Calculated properties

We ran TASK on V_O + N near the interface of a-SiO2 on a-InGaZnO4 (0.8 Å from interface 1 on the amorphous InGaZnO4 side) (remark: one site in one model; includes a wider rearrangement of the stack; an unsure charge correction; the same calculation in HSE06 missed its lab check) and found that its trap energy E_T − E_V for the +5/0 transition, with respect to the a-InGaZnO4 valence band is 1.26 eV and its trap energy E_T − E_V for the +5/-1 transition, with respect to the a-InGaZnO4 valence band is 1.27 eV. We ran DFT-HSE06 on C substituting for O, with F added, near the a-Al2O3/a-InGaZnO4 interface (1.2 Å from interface 1 on the amorphous InGaZnO4 side) (remark: one site in one model; one charge is only metastable; the glass itself may hold the carrier; a nearby site is lower; a lower state of another sort isn't counted; includes a wider rearrangement of the stack; its depth differs with its charge; this method missed its lab check) and found that its trap energy E_T − E_V for the +3/-1 transition, with respect to the a-InGaZnO4 valence band is 3.16 eV. We ran DFT-r2SCAN on a Ga vacancy plus added H near the amorphous HfO2/amorphous InGaZnO4 interface (1.0 Å from interface 1 on the amorphous InGaZnO4 side) (remark: one site in one model; the glass itself may hold the carrier; the defect moves or rebonds away from this site; includes a wider rearrangement of the stack; the same calculation in HSE06 missed its lab check) and found that its trap energy E_T − E_V for the 0/-2 transition, with respect to the a-InGaZnO4 valence band is 1.34 eV.